compound	symmetry	case	method	remark	result
gas-phase dissociative electron attachment e⁻ + Mg(OH)(OtBu) → Mg(OtBu)⁻ + OH	-	-	CCSD(T)//ωB97X-D3(BJ)	not checked against measurements	thermodynamic threshold (T = 0 K) 3.41 eV
monoclinic ZrO2	P21/c	Nb on Zr's site next to Sr on Zr's site, in its lowest form at each charge	DD-r²SCAN	not checked against measurements	relaxation volume ΔV_rel of the -2 charge state, Fermi energy at the valence band edge 11.6 Å³; charge-state -2 relaxation volume, Fermi level pinned to the conduction band edge 11.0 Å³
gas-phase dissociative ionization e⁻ + YCl2(NHtBu) → YCl(NHtBu)⁺ (rearranged) + Cl + 2 e⁻	-	-	r²SCAN-D4//ωB97X-D3(BJ)	not checked against measurements	thermodynamic threshold (T = 0 K) 10.88 eV
amorphous multicomponent oxide with In, Ga and Zn cations in a mole ratio of 5:1:6	-	O atom (bonded to 1 In and 3 Zn; 3.45 Å from the defect) at an O vacancy holding one H (charge -1; as H on metal; the missing O was bonded to 2 In and 1 Ga; nearest metals Ga at 1.6 Å, In at 1.7 Å, In at 2.4 Å, Zn at 3.3 Å and Zn at 3.7 Å)	HSE06 on r²SCAN geometries	such values missed their lab check; a learned potential made the glass; it may ionize in a larger cell; metals trap two of the electrons, and in HSE06 such forms are almost never as stable as charge +1	¹⁷O quadrupole coupling constant (C_Q) -3.28 MHz
α-cristobalite SiO2(101) surface with 4.9 single silanol groups/nm²	-	reaction O-SiH2I* + H2O2 → O-SiHI(OH)* + H2O (oxidant's insertion; following O-H* + SiH2I2 → O-SiH2I* + HI; the grafted Si is bonded to one O of the surface), lateral cell size 1.63 nm²	HSE06-D3(BJ)//r²SCAN+rVV10	-	calculated thin-slab E_g including surface states prior to reaction 6.28 eV; vacuum-aligned highest occupied eigenvalue of the initial slab -7.59 eV; vacuum-referenced LUMO level of the slab prior to the reaction -1.31 eV
Al(CH3CH(CH2)CH3)Cl2* → AlCl2* + CH3CH(CH2)CH3* on the Al-terminated NiAl(100) surface	-	-	harmonic transition-state theory on rev-vdW-DF2	this method missed its lab check on barriers; the barrier may be far too high, as the top wasn't joined to the reactant; no saddle, as the path falls straight to the products	log10 k_fwd (s⁻¹) at 200 °C 6.8; log10 k_fwd (s⁻¹) at 300 °C 7.8; log10 k_fwd (s⁻¹) at 400 °C 8.5; log10 of the reverse rate coefficient in s⁻¹ per surface site at 300 °C, for unit coverages of the reacting species 7.7; log10 of the reactive sticking probability at 300 °C 0.0
BH3* → BH2* + H* on Ru(10-15) with 2.4 Me-amd per nm²	-	1.69 nm² cell, Me-amd: N,N'-dimethylacetamidinate	harmonic transition-state theory on optB88-vdW//rev-vdW-DF2	the same calculation in rev-vdW-DF2 missed its lab check on clean surfaces' barriers; any barrier to entering the layer is left out	log10 of the probability of reaction per impinging gas molecule at 300 °C, provided the layer does not block it 0.0
a shorted capacitor of polar (Pca21) ZrO2 (001) between Mo(110) electrodes	-	8 cation planes thick, bcc Mo strained to fit the film, abrupt single-domain model, polarization counted from cubic fluorite, with 1/2 O removed and 1/2 F added for each outermost cation at its top interface, polarized toward the top interface	r²SCAN+rVV10	the same calculation in HSE06 missed its lab check	Φ_n (P pointing away from the interface) 1.46 eV; electron SBH at the interface on the head side of the polarization vector 1.63 eV; depth of the valence-band maximum below the electrode Fermi level (P away from the interface) 2.94 eV; p-type Schottky barrier with polarisation pointing towards the interface 2.78 eV
amorphous ternary oxide containing indium and zinc in a mole ratio of 2 to 1	-	In atom (bonded to 6 O at 2.07 to 2.38 Å) (the lower in coupling of 2 such), pristine structure from quench run 7	HSE06 on r²SCAN geometries	such values missed their lab check, which had only other elements; a learned potential made the glass	indium-115 quadrupolar coupling C_Q -246 MHz
amorphous In-Ga-Zn oxide (In:Ga:Zn = 3:1:1)	-	Zn atom (bonded to 4 O; 2.86 Å from the defect) at interstitial H (charge -1; as H on metal; nearest metals In at 1.9 Å, In at 2.2 Å, Ga at 2.8 Å, Zn at 2.9 Å and In at 2.9 Å)	DFT-r2SCAN	not checked against measurements; a learned potential made the glass; usually not the lowest form at this charge; without the cell's charged background, about 0.2 eV higher per unit of positive charge; with the core hole its sign may differ	initial-state Zn 1s binding energy relative to the average for zinc in the defect-free film 0.00 eV; Zn 1s binding energy shift in the initial-state approximation, relative to the same atom without the defect -0.16 eV
SiO2 on fully strained Si0.75Ge0.25(001) (a_∥ = a_Si)	-	Si dangling bond (backed by two Si and one Ge, a centre of the Pb family) near the interface, 0.9 Å into the Si0.75Ge0.25 from interface 1, total charge 0, reaction: Si-F + H2O → Si-OH + HF	DFT-r2SCAN	one path at one site in one model; the reactants have a lower arrangement; only H's modes are counted, with one too many at the saddle; not checked against measurements	vibrational zero-point term in the forward activation barrier for ¹H -0.093 eV; zero-point vibrational energy (ZPVE) correction to the forward barrier height, deuterium case -0.066 eV; ZPE(transition state) − ZPE(final state) for hydrogen -0.068 eV; change in reverse barrier height due to zero-point energy, D case -0.048 eV; zero-point energy of the products minus that of the reactants, with hydrogen -0.026 eV; ZPE correction to the reaction energy (D) -0.018 eV
single-electron reduction of the [Cr(NH3)(H2O)5]³⁺ complex to [Cr(NH3)(H2O)5]²⁺ in water	-	-	r²SCAN-D4/SMD//B3LYP-D4 with 12 explicit outer waters	the method's mean absolute error on like measurements is 0.30 V	E⁰ vs. standard hydrogen electrode -0.99 V